| Crystal | Functional | Remark | Result |
|---|---|---|---|
| homogeneous gas-phase protolytic reaction between Ta(OH)Cl4 and H2O producing Ta(OH)2Cl3 and HCl | CCSD(T)//ωB97X-D3(BJ) | the same calculation in ωB97M-V missed its lab check on activation energies; its basis overbinds saddles with such heavy atoms, so the barrier is probably too low | ΔH‡ (298 K, singlet path, vs. separated reactants) 0.7 kJ mol⁻¹ |
| gas-phase oxidative addition of CH3OH to IrCl3 to form IrH(CH3O)Cl3 | PW6B95-D3(BJ)//ωB97X-D3(BJ) | the same calculation in ωB97M-V missed its lab check on activation energies; strong spin-orbit coupling is left out | activation enthalpy at 298 K relative to the separated reactants on the triplet surface 47.3 kJ mol⁻¹ |